silanol-terminated SiO2 (α-cristobalite, (101) face) with 4.9 single ≡Si–OH sites per nm², O atom (in a molecule with no bond to the surface; bonded to C; accepting 2 H bonds from O) of intact adsorbed tBuCOOH, surface coverage 0.61 nm⁻² / r2SCAN on r2SCAN+rVV10 geometries / Bader charge of O (ground state): -1.25 e / Bader charge of O (with the core hole, counting its charge): -0.71 e / adsorbate's gain of Bader electrons with the core hole (which overstates the charge transfer): 0.10